DFT results

Crystal & Space group & Case & Method & Remark & Result \\
\hline
SrZnOTe & P63mc & -1.5% biaxial strain in the (10-10) plane & MACE-MPA-0 (machine-learned potential) & - & energy relative to the unstrained cell 2.676 meV/atom; mean in-plane stress, positive in tension -1.221 GPa \\
Ag1 As2 Bi2 Hg1 & No. 6 & - & PET-OMat-S (machine-learned potential) & without LO-TO splitting & highest zone-center phonon frequency 147 cm⁻¹ \\
Cd1 S3 Se3 Zn5 & No. 156 & - & PBEsol+D3 & - & formation energy -0.67 eV per atom \\
In1 Pd3 & No. 221 & uniaxial [110] strain of +1.6%, laterally clamped & PBEsol & - & density of states within about 0.2 eV of the Fermi level 0.839 states/eV per atom; mean Fermi velocity 3.453 10⁵ m/s; energy relative to the unstrained cell 3.052 meV/atom; uniaxial stress, positive in tension 3.750 GPa \\
Al1 As1 In1 P1 & No. 156 & shear strain of +1.5% between the [1-100] and [0001] directions & r2SCAN & - & mean distance to the nearest neighbour 2.458 Å; shortest distance from In to its first shell of neighbours 2.526 Å; longest distance from In to its first shell of neighbours 2.644 Å \\
C1 Hf2 N3 Nb2 & No. 25 & - & OFR2 & - & density of states within about 0.2 eV of the Fermi level 0.330 states/eV per atom \\
Cl6 Cu2 In1 Tl1 & No. 148 & - & evGW0@r2SCAN & - & theoretical smallest direct gap 3.272 eV \\
Ca1 I1 Se1 Tl1 & No. 160 & - & LDA & - & lowest optical phonon at the zone centre (negative if imaginary) 51.21 cm⁻¹; mean electronic relative permittivity 6.218; long-wavelength refractive index (mean over directions) 2.494; birefringence (extraordinary less ordinary index) 0.092 \\